{"compound": "LaNbO₄ (lanthanum niobium oxide)", "space_group": "I4₁/a", "system": "n-type carriers", "method": "r²SCAN + SOC", "Seebeck coefficient at 900 K (doping 1e+18 per cm³) [μV/K]": -835, "Seebeck coefficient at 900 K (doping 1e+19 per cm³) [μV/K]": -637, "Seebeck coefficient at 900 K (doping 1e+20 per cm³) [μV/K]": -438, "Seebeck coefficient at 900 K (doping 1e+21 per cm³) [μV/K]": -239}
{"compound": "defect chalcopyrite CdGa₂Te₄", "space_group": "I4̄", "system": "n-type carriers", "method": "r²SCAN + SOC", "Seebeck coefficient at 900 K (doping 1e+18 per cm³) [μV/K]": -663, "Seebeck coefficient at 900 K (doping 1e+19 per cm³) [μV/K]": -466, "Seebeck coefficient at 900 K (doping 1e+20 per cm³) [μV/K]": -276, "Seebeck coefficient at 900 K (doping 1e+21 per cm³) [μV/K]": -122}
{"compound": "AuSiP", "space_group": "R3m", "system": "holes", "method": "HSE06 + SOC", "Seebeck coefficient at 900 K (doping 1e+18 per cm³) [μV/K]": 817, "Seebeck coefficient at 900 K (doping 1e+19 per cm³) [μV/K]": 634, "Seebeck coefficient at 900 K (doping 1e+20 per cm³) [μV/K]": 436, "Seebeck coefficient at 900 K (doping 1e+21 per cm³) [μV/K]": 238}
{"compound": "LiAlSe₂ (lithium aluminum selenide)", "space_group": "Pna2₁", "system": "n-type carriers", "method": "r²SCAN + SOC", "Seebeck coefficient at 900 K (doping 1e+18 per cm³) [μV/K]": -681, "Seebeck coefficient at 900 K (doping 1e+19 per cm³) [μV/K]": -484, "Seebeck coefficient at 900 K (doping 1e+20 per cm³) [μV/K]": -300, "Seebeck coefficient at 900 K (doping 1e+21 per cm³) [μV/K]": -133}